DFT results

According to optB88-vdW//rev-vdW-DF2, CH3CH(CH3)NC(C)NCH(CH3)CH3* → CH3CH(CH3)NCC* + CH3CH(CH3)N* on Co/Si-terminated CoSi2(110) (remark: not checked against measurements) has a reaction energy with each species adsorbed separately of -0.04 eV.
At the optB88-vdW//rev-vdW-DF2 level, Si3H8* → SiH3SiH2SiH2* + H* over Si-terminated tetragonal MoSi2(112) in the presence of 2.4 (CH3)3CN per nm² (slab cell with a surface area of 1.65 nm²) (remark: not checked against measurements) shows a reaction energy with each species adsorbed separately of -0.76 eV.
According to r²SCAN on r²SCAN+rVV10 geometries, the reaction Si-O + CH3OH → Si-OCH3 + H-O of one molecule with one Si-O bond in amorphous phase of Zn2SiO4 (at one typical 1.62 Å bond of the attacked SiO4 unit, leaving O shared by 1 Si and 2 Zn, its other bonds at 120° and 141° to this one) (remark: the same calculation in r2SCAN+rVV10 missed its lab check on reaction energies; a learned potential made the glass; other bonds change too; the search is unsure in glasses with a metal) has a product-state energy with the free molecule plus empty glass as the zero of energy (negative = more stable) of 2.05 eV.
At the PBE0-D3(BJ) on r²SCAN+rVV10 geometries level, the reaction Sc-O + HF → Sc-F + H-O of one molecule with one Sc-O bond in amorphous phase of Sc2O3 (at one 2.45 Å bond picked as typical, with the attacked Sc bonded to 7 O, and the leaving O to 5 Sc at angles of 89°, 89°, 92° and 155° to the bond) (remark: the same calculation in r2SCAN+rVV10 missed its lab check on reaction energies; a learned potential made the glass; other bonds change too; the search is unsure in glasses with a metal; the molecule falls apart with no barrier; the attacked bond doesn't fully break) shows a product-state energy with the free molecule plus empty glass as the zero of energy (negative = more stable) of 0.09 eV.
At the optB88-vdW//rev-vdW-DF2 level, the reaction SiH2I2* → SiHI2* + H* on Ni-terminated δ-Ni2Si(100) (axes b < a < c) precovered with 13.4 Si per nm² (1.05 nm² cell) (remark: not checked against measurements; the surface itself rearranges) shows a reaction energy with each species adsorbed separately of -1.32 eV.
According to r²SCAN+rVV10//rev-vdW-DF2, the reaction CHCHCH* → C2H2* + CH* on Rh(100) (remark: not checked against measurements) has a reaction energy with each species adsorbed separately of -0.81 eV.
At the r²SCAN+rVV10//rev-vdW-DF2 level, CHCHNH2(ads) → CHCHNH(ads) + H(ads) on Al-terminated NiAl(100) (remark: not checked against measurements) shows a reaction energy with each species adsorbed separately of -0.45 eV.
According to RPBE//rev-vdW-DF2, CH2C(O)CC(CH)O* dissociation into CH2C(O)CCO* and CH* on O-precovered Ir(211) (3.7 O/nm²) (slab cell with a surface area of 1.09 nm²) (remark: not checked against measurements) has a reaction energy with each species adsorbed separately of -0.48 eV.
At the RPBE//rev-vdW-DF2 level, the reaction NiCl2* → NiCl* + Cl* on Ni/Si-terminated NiSi(111) precovered with 5.2 I per nm² (1.16 nm² cell) (remark: this method puts whole depositions too far uphill; the layer rearranges into a higher form than its reference, and a lower one may exist; it may split as it lands) shows a reaction energy with each species adsorbed separately of -0.61 eV.
According to rev-vdW-DF2, CH3CCHCCH2* dissociating to CH2CCH* + CH3C* on Al/Cu-terminated θ-CuAl2 (101) (remark: not checked against measurements) has a reaction energy with each species adsorbed separately of 0.76 eV.
At the RPBE//r²SCAN+rVV10 level, the etch step ClF3(g) → ClF2 (on 1 O) + F (on 1 Zr) (ClF3 breaking its Cl-F bond) on adsorbate-free monoclinic ZrO2(-111) (A_cell = 1.33 nm²) (remark: not checked against measurements) shows a ΔE (separated reactants → product) of -0.78 eV and a ΔE of the same dissociation, separated reactants to lowest-energy product found, bonding not necessarily as in the equation of -1.92 eV.
According to r²SCAN+rVV10, the reaction TiCl4 → TiCl3* + Cl* (dissociative adsorption) on adsorbate-free β-Ga2O3(010) (in-plane supercell area 1.37 nm²) (remark: not checked against measurements; other bonds change too) has a reaction energy ΔE, separated reactants → product of -3.92 eV.
According to r²SCAN+rVV10//rev-vdW-DF2, the surface reaction Si2H6_ad → SiH3SiH2_ad + H_ad on Si-terminated NbSi2(10-12) in the presence of 5.2 coadsorbed I per nm² (slab cell with a surface area of 1.53 nm²) (remark: not checked against measurements; the surface itself rearranges; an adsorbed state may be short-lived; the layer rearranges into a higher form than its reference, and a lower one may exist) has a reaction energy with each species adsorbed separately of -0.69 eV.
At the r²SCAN+rVV10 level, the reaction O-H* + O-SnI3* → (O)2SnI2* + HI (later ligand exchange; following O-H* + SnI4 → O-SnI3* + HI; the grafted Sn is bonded to one O of the surface) on amorphous SiO2 surface with 4.1 OH groups per square nanometer (A_cell = 1.45 nm²) (remark: not checked against measurements; one patch of a glass that a learned potential made) shows a reaction energy to the separated products of 1.42 eV, an energy change to the adsorbed products, before desorption of 1.08 eV and an energy change on desorption of the product molecule (adsorbed → gas) of 0.35 eV.
At the rev-vdW-DF2 on r²SCAN+rVV10 geometries level, the reaction Mg-O + NH3 → Mg-NH2 + H-O of one molecule with one Mg-O bond in amorphous phase of MgSiO3 (at a representative 1.96 Å Mg–O bond, with the attacked Mg coordinated by 4 O, and the leaving O by 1 Si and 3 Mg at 90°, 95° and 156° to that bond) (remark: the same calculation in r2SCAN+rVV10 missed its lab check on reaction energies; a learned potential made the glass; other bonds change too; the search is unsure in glasses with a metal; the attacked bond doesn't fully break) shows a product-state energy with the free molecule plus empty glass as the zero of energy (negative = more stable) of 1.50 eV.
At the rev-vdW-DF2//r²SCAN+rVV10 level, the etch step *Al + *OH + HI(g) → *Al-I + H2O(g) (HI turning OH into H2O) on AlN(0001), with OH on three in four of the top Al atoms and H2O on the rest (1.00 nm² cell) (remark: not checked against measurements; other bonds change too; the polar slab has an unscreened field; the surface is metastable, as it has a lower form) shows a ΔE (separated reactants → separated products) of -0.08 eV.
According to rev-vdW-DF2//r²SCAN+rVV10, the etch step *OH + *OH → *O + H2O(g) (H2O forming from OH and a neighbouring OH; once the site has reacted with 2 HCl) on bare tetragonal SrTiO3(001), TiO2-ended (1.21 nm² cell) (remark: not checked against measurements; the initial surface may have a lower form) has a reaction energy including product desorption of 1.73 eV and a ΔE_rxn before desorption of the products of 0.65 eV.
At the RPBE//rev-vdW-DF2 level, the reaction Hf(N(CH3)2)(NH2)(Cp)* → Hf(NH2)(Cp)* + N(CH3)2* on Hf/N-terminated HfN(100) (remark: this method puts whole depositions too far uphill) shows a reaction energy with each species adsorbed separately of 0.12 eV.
At the r²SCAN+rVV10//rev-vdW-DF2 level, the reaction CH2NH2* → CH2* + NH2* on Al-terminated Ni2Al3(10-11) (remark: not checked against measurements) shows a reaction energy with each species adsorbed separately of -1.14 eV.
At the PBE0-D3(BJ) on r²SCAN+rVV10 geometries level, the reaction Ga-O + NH3 → Ga-NH2 + H-O of one molecule with one Ga-O bond in amorphous phase of InGaZnO4 (at one typical 1.84 Å bond of the attacked GaO4 unit, leaving O shared by 2 Ga and 1 Zn, its other bonds at 118° and 122° to this one) (remark: the same calculation in r2SCAN+rVV10 missed its lab check on reaction energies; a learned potential made the glass; other bonds change too; the search is unsure in glasses with a metal; the attacked bond doesn't fully break) shows a product-state energy with the free molecule plus empty glass as the zero of energy (negative = more stable) of 2.19 eV.
At the HSE06-D3(BJ)//r²SCAN+rVV10 level, the reaction Al(CH3)2* → AlCH3* + CH3* (decomposition of an adsorbed fragment; the group's CH3 moves to a surface Ga atom that is bonded to its site, and its Al atom bonds to a surface Ga atom that is bonded to its site) at two bonded surface atoms (Ga-CH3 and Sb-Al(CH3)2) on otherwise clean GaSb(110) surface (in-plane supercell area 1.58 nm²) (remark: not checked against measurements; the surface rearranged as it relaxed) shows a reaction energy of 0.47 eV and a ΔE to the best-site product found of 0.29 eV.
According to rev-vdW-DF2, the reaction Me-amd* → CH3CNCH3* + CH3N* on Al/Cu-terminated η2-CuAl(001) (axes b < c < a) (Me-amd: N,N'-dimethylacetamidinate) (remark: not checked against measurements) has a reaction energy with each species adsorbed separately of 0.45 eV.
At the rev-vdW-DF2 level, the reaction Ti(CH3CH(CH3)O)* + H* → Ti* + CH3CH(CH3)OH* on Si/Ti-terminated C54-TiSi2(131) (axes a < b < c) (remark: this method puts whole depositions too far uphill) shows a reaction energy with each species adsorbed separately of 1.33 eV.
At the rev-vdW-DF2 level, the elementary step Mo(PF3)3* → Mo(PF3)2* + PF3* on the Mo/N termination of β-Mo2N(001) (remark: this method puts whole depositions too far uphill) shows a reaction energy with each species adsorbed separately of -0.15 eV.
At the HSE06-D3(BJ)//r²SCAN+rVV10 level, the etch step (*Si)GeCl3 → *SiCl + GeCl2(g) (GeCl2 leaving; once the site has reacted with 2 HCl) on (100)-oriented Si0.5Ge0.5 with a 2×1 surface whose dimer atoms each carry one Cl (Ge site with initial bond lengths Ge–Cl 2.15, 2.15, 2.15 Å and Ge–Si 2.43 Å, 2.15 and 2.43 Å bonds cleaved, 1.22 nm² cell) (remark: r2SCAN+rVV10 missed its lab check on desorption; includes the strain of a crowded layer; may include the relief of strain in an etched pit; one random arrangement of the alloy) shows a ΔE_rxn (to separated products) of 0.39 eV and an energy required to desorb the volatile reaction product of 0.53 eV.
According to HSE06-D3(BJ)//r²SCAN+rVV10, the etch step (*Ge)GeI3 → *GeI + GeI2(g) (GeI2 leaving; once the site has reacted with 2 HI) on Ge(111) terminated with one H per outermost Ge atom (1.25 nm² slab cell) (remark: not checked against measurements) has a ΔE_rxn before desorption of the products of 0.23 eV.
At the rev-vdW-DF2 level, the reaction CH3* → CH2* + H* on Si-terminated NiSi2(111) precovered with 5.2 CH3 per nm² (slab cell with a surface area of 1.15 nm²) (remark: not checked against measurements) shows a reaction energy with each species adsorbed separately of 0.83 eV.
According to rev-vdW-DF2, the reaction Ti(CH3)Cl3* + AlCl2* → Ti(CH3)Cl2* + AlCl3* on Al-terminated Al3Ti(110) (remark: this method puts whole depositions too far uphill) has a reaction energy with each species adsorbed separately of 0.19 eV.
At the ωB97M-V//r²SCAN+rVV10 level, the etch step (*O)(*Si)(*SiF)SiF + F(g) → (*O)(*Si)SiF2 + *SiF• (F• breaking the Si-Si dimer bond; O inserted in one of its back bonds) on Si(100)-(2×1), with one F on each dimer atom (1.18 nm² cell) (remark: not checked against measurements) shows a ΔE_rxn (separated reactants → product) of -4.28 eV.
At the rev-vdW-DF2//r²SCAN+rVV10 level, the reaction O-H* + AlMe3 → O-AlMe2* + CH4 (first ligand exchange) on La2O3 (0001) (hexagonal, hydroxylated, 10.0 OH/nm²) (in-plane supercell area 1.20 nm²) (remark: not checked against measurements; other bonds change too) shows a ΔE_rxn from the separated reactants to the separated products of -3.03 eV, a reaction energy ΔE, separated reactants → adsorbed products (before desorption) of -3.20 eV and an energy needed to release the adsorbed product into the gas phase of 0.17 eV.
According to ωB97M-V//r²SCAN+rVV10, the ligand transfer F* + SiHCl3 → Cl* + SiHFCl2, which hands Cl to a top Zn atom (originally bonded to 4 F and 1 O) on fluorinated w-ZnO(10-10) (11.9 F/nm²) (1.34 nm² slab cell) (remark: not checked against measurements; the ligand ends on another atom; the surface is metastable, as it has a lower form) has a ΔE_rxn (separated reactants → separated products) of -1.07 eV.
At the r²SCAN+rVV10//rev-vdW-DF2 level, the reaction H2O* → OH* + H* on Ru(0001) precovered with 1.3 dmbd per nm² (1.59 nm² cell, dmbd: 2,3-dimethylbutadiene) (remark: not checked against measurements) shows a reaction energy with each species adsorbed separately of -0.50 eV.